Calculated properties

According to r²SCAN, AlSnF$_5$ [C2/c] has a density ρ of 4.27 g/cm3, an E$_{compound}$ − E$_{competing}$ phases of 40 meV/atom and an E$_{coh}$ per atom of 4.81 eV atom⁻¹.

At the r2SCAN+rVV10 level, ThZrBr$_8$ [C2] shows a density ρ of 4.64 g/cm3, an E$_{compound}$ − E$_{competing}$ phases of 56 meV/atom and an E$_{coh}$ per atom of 4.15 eV atom⁻¹.

At the r²SCAN level, AlN [Fm-3m] shows a net magnetic moment μ of 0.00 μB/atom.

At the HSE06 level, cesium dibromochloride [P4/mmm] shows a calculated direct gap E$_g$^dir of 2.95 eV.

According to HSE06, Pb$_3$SnSe$_3$I$_2$ [P3m1] has a calculated direct gap E$_g$^dir of 1.08 eV.

At the r²SCAN level, tetragonal Lu2AuN2 [I4/mmm] shows a V/N of 14.3 Å³ per atom.

According to r2SCAN+rVV10, MgTaO$_2$N [Cc] has a net magnetic moment μ of 0.00 μB/atom.

At the r²SCAN level, NaNbS$_2$ [P6$_3$/mmc] shows an electronic dielectric constant of 10.65, a lowest optical phonon frequency at Γ of 55 cm⁻¹ and a highest Γ-point phonon frequency including LO–TO splitting of 417 cm⁻¹.

According to r2SCAN+rVV10, PbSn$_4$SiO$_4$(PO$_4$)$_2$ [Cc] has a G of 19.5 GPa and a modulus of elasticity of 44.3 GPa.

According to r2SCAN+rVV10, from the optical spectrum, BaCuGa$_3$ [I4mm] has a free-carrier plasma frequency ω$_p$ of 5.57 eV.

At the r2SCAN+rVV10 level, TlAuSe [Cmcm] shows an enthalpy of formation of -0.24 eV atom⁻¹.

According to G0W0 from r2SCAN, rock-salt rubidium chloride [Fm$\bar{3}$m] (start: r²SCAN) has a smallest direct quasiparticle gap from G0W0 on top of r2SCAN of 8.32 eV and an E$_g$,dir − E$_g$ (G0W0 on r2SCAN) of 0.00 eV. Experimentally, RbCl (Fm-3m) has a band gap of 8.2 eV (NaCl type).